Compound & Symmetry & System & Method & Shear modulus of elasticity [GPa] & Elastic modulus [GPa] & experiment \\
\hline
InMn$_{3}$C & Pm$\bar{3}$m & - & r2SCAN & 69 & 173 & - \\
Sn$_{5}$Rh$_{2}$ & C2/c & - & r2SCAN & 39 & 103 & - \\
Rb2SnAs2Se6 & P-3 & - & r2SCAN+rVV10 & 15 & 38 & - \\
Cs$_{2}$Cu(SO$_{4}$)$_{2}$·6H$_{2}$O & P2$_{1}$/c & - & r2SCAN+U+rVV10 & 9 & 25 & - \\
Ba2IrN2 & I4/mmm & - & r2SCAN & 29 & 76 & - \\
IrCa$_{2}$N$_{2}$ & I4/mmm & - & r2SCAN & 55 & 139 & - \\
RbCu2VS4 & Ama2 & - & r2SCAN & 13 & 33 & - \\
CaPtSb & Pnma & - & r2SCAN+rVV10 & 41.9 & 110 & - \\
FeCuO$_{3}$ & R$\bar{3}$ & - & r2SCAN & 81 & 216 & - \\
Rh$_{8}$W & I4/mmm & - & r2SCAN & 161.4 & 408 & - \\
LiNbO3-type InFeO$_{3}$ & - & - & r2SCAN+U & 78 & 206 & - \\
Mn$_{6}$C & Cmcm & - & r2SCAN & 71 & 164 & - \\
L10 CoPt & P4/mmm & - & r2SCAN & 98 & 258 & CoPt (phase not stated): Young's modulus = 196.13 GPa (tempered after quenching, partly ordered) \\
cryolite-type InNa$_{3}$F$_{6}$ & - & - & r2SCAN & 23 & 60 & - \\
Ni$_{4}$Ti$_{4}$Ge$_{7}$ & I4/mmm & - & PBEsol & 89 & 225 & - \\
BeLu$_{2}$Si & P2$_{1}$/m & NSP calculation & r2SCAN & 60 & 145 & - \\